Calculated properties

crystal	symmetry	system	method	remark	result
AlN	-	(V_Al + V_N) complex, charge +3, spin 3/2, about Cs symmetry, nucleus: Al with 4 N at 1.89 to 1.90 Å, 2.84 Å from the atom with the most spin	PBEsol on HSE06 geometries	a state with opposed spins is lower; the ground state is unsure	²⁷Al quadrupolar coupling constant 1.10 MHz; ∫(ρ↑ − ρ↓) dV over the atom's Voronoi cell -0.001 electrons
corundum (Al2O3)	-	(H_i + H_i) complex, charge +1, spin 1/2, about C1 symmetry, nucleus: Al with 6 O at 1.90 to 1.93 Å and 1 H at 1.98 Å, 1.98 Å from the atom with the most spin	HSE06 hybrid DFT	this charge is never the stable one	²⁷Al quadrupolar coupling constant 0.25 MHz; ∫(ρ↑ − ρ↓) dV over the atom's Voronoi cell -0.002 electrons; site-projected net spin of s character (PAW sphere) -0.002 electrons; p-orbital spin population in the atom's PAW sphere -0.003 electrons; d contribution to the site's PAW-sphere spin magnetisation 0.002 electrons
monoclinic HfO2	P21/c	(Al_Hf + N_O) complex, charge +1, spin 1/2, on the O site with 3 Hf at a mean 2.08 Å, about C1 symmetry, nucleus: Al with 4 O at 1.86 to 1.89 Å and 1 N at 1.88 Å, part of the defect, 1.88 Å from the atom with the most spin	PBEsol on HSE06 geometries	this charge is never the stable one	²⁷Al quadrupolar coupling constant -10.7 MHz; ∫(ρ↑ − ρ↓) dV over the atom's Voronoi cell 0.000 electrons
monoclinic HfZrO4	Pc	(Al_Zr + V_O) complex, polar orthorhombic phase, Hf and Zr in alternate (001) planes, charge +2, spin 1/2, on the O site with 2 Hf and 2 Zr at a mean 2.19 Å, about C1 symmetry, nucleus: Al with 6 O at 1.92 to 1.98 Å, part of the defect, 1.95 Å from the atom with the most spin	DD-PBE0 on HSE06 geometries	-	²⁷Al quadrupolar coupling constant 3.51 MHz; ∫(ρ↑ − ρ↓) dV over the atom's Voronoi cell -0.008 electrons